## near-interface O vacancy with added NH, for a-Al<sub>2</sub>O<sub>3</sub> on a-InGaZnO<sub>4</sub>, 0.6 Å from interface 1 on the amorphous Al<sub>2</sub>O<sub>3</sub> side
HISS results
remark: one site in one model; a lower structure may be missing; the passivant doesn't stay bonded at the defect; its depth differs with its charge; not checked against measurements
binding energy relative to an isolated NH radical (positive if bound) with the Fermi level at midgap of amorphous InGaZnO<sub>4</sub>: 0.80 eV
energy needed to detach the bound NH as a free radical when the Fermi level lies at the conduction band minimum (CBM) of amorphous InGaZnO<sub>4</sub>: 4.36 eV

## an S vacancy with added NH near the interface of amorphous SiO2 on monolayer MoS2, 1.5 Å into the monolayer MoS2 from interface 1
HISS results
remark: one site in one model; not checked against measurements
binding energy with respect to a gas-phase NH radical, positive when bound, with charge q = 0 before and after: 6.19 eV
binding energy (positive if bound) relative to a free NH radical (Fermi level at the VBM of monolayer MoS2): 6.19 eV
binding energy (positive if bound) relative to a free NH radical (Fermi level at mid-gap of monolayer MoS2): 6.19 eV

## regular As-As bond with added NH near the interface of Al2O3 on As-terminated In0.5Ga0.5As(001), 1.2 Å deep in In<sub>0.5</sub>Ga<sub>0.5</sub>As, interface 1, top As-terminated In<sub>0.5</sub>Ga<sub>0.5</sub>As(001)/Al<sub>2</sub>O<sub>3</sub> interface
HISS results
remark: one site in one model; a lower structure may be missing; includes a wider rearrangement of the stack; not checked against measurements
binding energy with respect to a gas-phase NH radical, positive when bound, with charge q = +1 before and after: 3.57 eV
binding energy with respect to a gas-phase NH radical, positive when bound, with charge q = 0 before and after: 3.49 eV
NH removal energy to a free NH radical with E<sub>F</sub> at the In<sub>0.5</sub>Ga<sub>0.5</sub>As valence-band maximum: 3.57 eV
binding energy of NH relative to the free radical (positive = bound), Fermi energy at the In<sub>0.5</sub>Ga<sub>0.5</sub>As gap centre: 3.49 eV
NH removal energy to a free NH radical with E<sub>F</sub> at the In<sub>0.5</sub>Ga<sub>0.5</sub>As conduction-band minimum: 3.49 eV

## oxygen vacancy complexed with NH in the vicinity of the SiO<sub>2</sub>/InGaZnO<sub>4</sub> interface (both amorphous, model 2), 6.6 Å from interface 1 on the amorphous InGaZnO<sub>4</sub> side
r²SCAN results
remark: one site in one model; a nearby site is lower; a lower state of another sort isn't counted; a lower structure may be missing; the passivant doesn't stay bonded at the defect; its depth differs with its charge; not checked against measurements
NH binding energy E<sub>b</sub> (free-radical reference, E<sub>F</sub> at the a-InGaZnO<sub>4</sub> VBM, positive = bound): 3.08 eV